Calculated properties

Crystal  Case  Theory  Remark  Result
hydrolytic cleavage of the gallium–phosphorus bond of the GaP model compound Ga(OH)2(H2O)-PH2 facilitated by aqueous NH3  3 further explicit waters, etchant at 1 mol/L, hydrolysis  ωB97M-V/C-PCM//B3LYP-D4  this method missed its lab check; includes the metal's uptake of water; the metal may hold too few waters  complexation free energy at 25 °C (reactant complex minus separated reactants) -36.1 kJ mol⁻¹; TS1 Gibbs energy minus the sum of the isolated reactant Gibbs energies (H transfer, T = 25 °C) 54.1 kJ mol⁻¹; Gibbs energy of the reaction intermediate referenced to the infinitely separated reactants (bond still intact, nothing newly coordinated to the metal except water, 25 °C) -1.1 kJ mol⁻¹; Gibbs free energy of the product complex relative to the separated reactants at 25 °C -33.3 kJ mol⁻¹
Sn-N cleavage by F⁻(aq) in Sn(OH)3-NHSn(OH)3 (oxidized Sn nitride surface, cluster model)  3 further explicit waters, etchant at 1 mol/L, a path on which the metal first binds the new group  ωB97M-V/C-PCM//B3LYP-D4  this method missed its lab check; includes the metal's uptake of water; the metal may hold too few waters; forms with a further bridge, which can be much lower, were left out  complexation free energy at 25 °C (reactant complex minus separated reactants) -104.4 kJ mol⁻¹; G_rel of the 1st TS (forming Sn–F bond, 25 °C, zero at separated reactants) -90.2 kJ mol⁻¹; Gibbs free energy of the intermediate (bond intact, new non-water ligand on the metal) relative to the separated reactants at 25 °C -143.8 kJ mol⁻¹; G_rel(TS2) at 25 °C (Sn–N bond rupture, isolated reactants = 0) -75.5 kJ mol⁻¹; Gibbs free energy of the product complex relative to the separated reactants at 25 °C -139.6 kJ mol⁻¹
aqueous-phase oxidation of Ge(GeH3)2(OH)-SiH3 (a model cluster for SiGe) with H2O2 at the Ge-Si bond  3 further explicit waters, etchant at 1 mol/L, multistep oxidation  LC-ωPBE-D3(BJ)/SMD//B3LYP-D4  this method missed its lab check  complexation free energy at 25 °C (reactant complex minus separated reactants) 21.5 kJ mol⁻¹; G(TS1) − ΣG(isolated reactants) at 25 °C (Si–O bond formation and 2 H transfers) 85.2 kJ mol⁻¹; free energy of the intermediate before bond cleavage with respect to the isolated reactants at 25 °C 73.3 kJ mol⁻¹; Gibbs energy of the second transition state relative to the separated reactants (Ge-O forms, Ge-Si breaks, O-O breaks and 2 H transfers, 25 °C) 125.6 kJ/mol; Gibbs free energy of the product complex relative to the separated reactants at 25 °C -422.7 kJ mol⁻¹
the aqueous cleavage of the P-O bond of PO(OH)2-OPO(OH)2 (a cluster model of phosphosilicate glass) by acid hydrolysis with H3O⁺  3 further explicit waters, etchant at 1 mol/L, associative path  DLPNO-CCSD(T)/CBS//B3LYP-D4 plus ωB97M-V/SMD solvation  this method missed its lab check; probably too high, as the hydronium must stay beside the bond  complexation free energy at 25 °C (reactant complex minus separated reactants) -4.2 kJ mol⁻¹; Gibbs energy of the addition intermediate at 25 °C measured from the isolated reactants 78.5 kJ mol⁻¹; Gibbs free energy of TS2 (P–O bond cleavage with 3 H transfers) relative to the separated reactants at 25 °C 85.7 kJ mol⁻¹; Gibbs free energy of the product complex relative to the separated reactants at 25 °C -17.2 kJ mol⁻¹
the aqueous oxidation of the Ge-H bond of Ge(OH)3-H by H2O2  3 further explicit waters, etchant at 1 mol/L, multistep oxidation  ωB97M-V/C-PCM//B3LYP-D4  this method missed its lab check  complexation free energy at 25 °C (reactant complex minus separated reactants) 18.4 kJ mol⁻¹; G(TS1) − ΣG(isolated reactants) at 25 °C (Ge–O bond formation and 2 H transfers) 75.6 kJ mol⁻¹; Gibbs energy of the addition intermediate at 25 °C measured from the isolated reactants 72.6 kJ mol⁻¹; Gibbs free energy of the product complex relative to the separated reactants at 25 °C -361.3 kJ mol⁻¹
Si–N bond cleavage by F⁻ in the silicon nitride cluster model SiF3-NH2 in aqueous solution  3 further explicit waters, etchant at 1 mol/L, associative path  r2SCAN-D4/SMD//B3LYP-D4  this method missed its lab check  complexation free energy at 25 °C (reactant complex minus separated reactants) 33.4 kJ mol⁻¹; Gibbs free energy at 25 °C of adduct intermediate Int1 referenced to the infinitely separated reactants -29.2 kJ mol⁻¹; Gibbs free energy of TS2 (Si–O bond formation) relative to the separated reactants at 25 °C 8.4 kJ mol⁻¹; Gibbs free energy of the second intermediate (adduct) relative to the separated reactants at 25 °C 4.0 kJ mol⁻¹; ΔG(INT3, adduct) vs. separated reactants at 25 °C -76.5 kJ mol⁻¹; relative Gibbs energy of TS4 (Si-N bond breaking, 25 °C, separated reactants set to zero) -38.4 kJ mol⁻¹
Ge-Ge bond scission by HF(aq) in GeH(SiH3)2-GeH3 (a molecular model of SiGe)  3 further explicit waters, etchant at 1 mol/L, direct path with no adduct  LC-ωPBE-D3(BJ)/SMD//B3LYP-D4  this method missed its lab check  complexation free energy at 25 °C (reactant complex minus separated reactants) 26.6 kJ mol⁻¹; ΔG‡ relative to separated reactants (Ge-F forming, Ge-Ge breaking, 4 H transfers, 25 °C) 181.6 kJ mol⁻¹; Gibbs free energy of the product complex relative to the separated reactants at 25 °C 44.7 kJ mol⁻¹
silicon nitride wet-etch step in which water, aided by NH3, cleaves the Si-N bond of the model cluster Si(NHSiH3)2F-NHSiH3 in aqueous solution  3 further explicit waters, etchant at 1 mol/L, associative path  PBE0-D3(BJ)/SMD//B3LYP-D4  this method missed its lab check  complexation free energy at 25 °C (reactant complex minus separated reactants) 26.1 kJ mol⁻¹; free energy of TS1 (Si–O formation with H transfer) relative to the isolated reactants at 25 °C 52.8 kJ mol⁻¹; Gibbs free energy at 25 °C of adduct intermediate Int1 referenced to the infinitely separated reactants 20.3 kJ mol⁻¹; relative Gibbs energy of TS2 (hydrogen transfer, 25 °C, separated reactants as zero) 34.3 kJ mol⁻¹; Gibbs free energy of the second intermediate (adduct) relative to the separated reactants at 25 °C 19.1 kJ mol⁻¹; free energy of the third transition state (Si-N bond breaking) with respect to the isolated reactants at 25 °C 19.7 kJ mol⁻¹
the aqueous cleavage of the Si-O bond of Si(OH)2-O in the ring Si(OH)2O(SiH2O)2 (a cluster model of strained SiO2) by water  3 further explicit waters, in pure water, associative path  PBE0-D3(BJ)/SMD//B3LYP-D4  this method missed its lab check  complexation free energy at 25 °C (reactant complex minus separated reactants) 9.6 kJ mol⁻¹; G_rel of the 1st TS (forming Si–O bond, 25 °C, zero at separated reactants) 50.4 kJ mol⁻¹; Gibbs free energy at 25 °C of adduct intermediate Int1 referenced to the infinitely separated reactants 46.1 kJ mol⁻¹; Gibbs free energy of the second intermediate (adduct) relative to the separated reactants at 25 °C 76.6 kJ mol⁻¹; Gibbs free energy of the product complex relative to the separated reactants at 25 °C 3.2 kJ mol⁻¹
HF2⁻-induced splitting of the Y–O bond in a water-solvated yttrium silicate cluster (Y(OH)2(H2O)-OSi(OH)3)  3 further explicit waters, etchant at 1 mol/L, a path on which the metal first binds the new group  ωB97M-V/SMD//B3LYP-D4  this method missed its lab check; includes the metal's uptake of water; the metal may hold too few waters; forms with a further bridge, which can be much lower, were left out  complexation free energy at 25 °C (reactant complex minus separated reactants) -70.3 kJ mol⁻¹; G_rel of the 1st TS (forming Y–F bond, 25 °C, zero at separated reactants) -65.5 kJ mol⁻¹; ΔG of the first intermediate (bond unbroken, new non-aqua ligand on the metal) vs. separated reactants at 25 °C -94.8 kJ mol⁻¹; Gibbs free energy of TS2 (Y–F bond formation) relative to the separated reactants at 25 °C -70.7 kJ mol⁻¹; G(INT2) − G(separated reactants) at 25 °C (bond intact, new non-aqua ligand on the metal) -111.7 kJ mol⁻¹; Gibbs free energy of TS3 (2 H transfers) relative to the separated reactants at 25 °C -87.2 kJ mol⁻¹
Si–Si oxidation in SiH(SiH3)F–SiH3 (Si cluster model) by CH3COOOH(aq)  3 further explicit waters, etchant at 1 mol/L, multistep oxidation  LC-ωPBE-D3(BJ)/SMD//B3LYP-D4  this method missed its lab check  complexation free energy at 25 °C (reactant complex minus separated reactants) 20.9 kJ mol⁻¹; G(TS1) − ΣG(isolated reactants) at 25 °C (Si–O bond formation and 2 H transfers) 38.7 kJ mol⁻¹; Gibbs energy of the addition intermediate at 25 °C measured from the isolated reactants 38.1 kJ mol⁻¹; free energy of the second transition state (formation of the Si-O bond, cleavage of the Si-Si and O-O bonds and 2 hydrogen transfers) with respect to the isolated reactants at 25 °C 93.8 kJ mol⁻¹; Gibbs free energy of the product complex relative to the separated reactants at 25 °C -501.8 kJ mol⁻¹
oxidation by aqueous HOCl of the Si–Si bond in silicon modeled as a SiH(SiH3)2–SiH3 cluster  3 further explicit waters, etchant at 1 mol/L, one-step oxidation  ωB97M-V/SMD//B3LYP-D4  this method missed its lab check  complexation free energy at 25 °C (reactant complex minus separated reactants) 27.6 kJ mol⁻¹; Gibbs energy of the transition state relative to the separated reactants (2 Si-O bonds form, Si-Si breaks and O-Cl breaks, 25 °C) 107.3 kJ/mol; Gibbs free energy of the product complex relative to the separated reactants at 25 °C -381.2 kJ mol⁻¹